## AlInAsSb (P3m1)
GGA-PBEsol results
volume per atom: 28.7 A^3/atom

## CuTiSb (P6₃/mmc), (112̄0) surface plane, t_film = 9.0 Å
GGA-PBEsol results
surface formation energy: 1.11 J m⁻²

## ZnCl2 (P42/nmc), Sb substituting for Zn, 1 in 8
PBE+D3(BJ) results
total spin magnetic moment of the cell: 1 Bohr magnetons
maximum site-projected spin moment: 0.332 Bohr magnetons

## ScAgP2S6 (P-31c), Hf substituting for Sc, 1 in 4
GGA-PBEsol results
remark: doubtful: it includes the strain energy of another functional's geometry
energy of substitution: 1.65 eV

## B2 AgGd (Pm3̄m)
GGA-PBEsol results
total magnetic moment per atom: 3.59 μ_B/atom

## 1T-VS₂ (P3̄m1), 2D form, number of layers: 2
r2SCAN+D3(BJ) results
cleavage energy Ecl: 0.52 J m⁻²

## Pt₂Sn₂S₄Te₃Se, 2D form
LAK results
remark: doubtful: it includes the strain energy of another functional's geometry
ΔE_mix vs. isostructural 2D SnPtS₂Se₂ and 2D SnPtS₂Te₂: -4.200 meV per atom

## Nb, (001) thin film, around 10 Å in thickness
GGA-PBEsol results
N(E) within ~0.2 eV of EF: 1.034 states/eV per atom

## AlCuCo (F4̄3m), (110) surface plane, t_film = 9.8 Å
GGA-PBEsol results
N(E) within ~0.2 eV of EF: 1.025 states/eV per atom
spin polarization around the Fermi energy: -42.46 %
maximum site-projected spin moment: 1.179 Bohr magnetons

## Al13Os4 (C2/m), Cd substituting for Al (site 1 of 7), 3.85% Cd
GGA-PBE results
unit cell dimension a: 17.95 angstrom
cell parameter along the b axis: 4.224 angstrom
c: 7.816 angstrom
mean dopant-site bond length (CN = 10): 2.914 angstrom
ΔV/V (per-atom volumes): 1.239 %

## Co5Ge2Si3 (P4/mmm)
r²SCAN results
total magnetic moment per atom: 0.39 μ_B/atom

## orthorhombic BaSi2 (Pnma), neutral Ba vacancy (9-fold site), 24-atom cell
GGA-PBE results
computed occupied-unoccupied gap: 0.000 eV

## In₂Sr (P6₃/mmc)
GGA-PBEsol results
heat of formation: -0.51 eV atom⁻¹

## fct PtFe, Va_Pt (q = 0), 32-atom supercell
GGA-PBEsol results
average outward relaxation of the first-neighbor shell around the defect: -0.040 angstrom
maximum host-atom displacement Δr_max: 0.060 angstrom

## BiBr₃ (C2/m), 2D form, 1 layer thick
LDA results
ionization potential (IP): 7.08 eV

## ZrC, (110) thin film, approximately 8 Å thick, with Nb on the outermost Zr sites
r2SCAN+SOC results
vacuum work function: 4.20 eV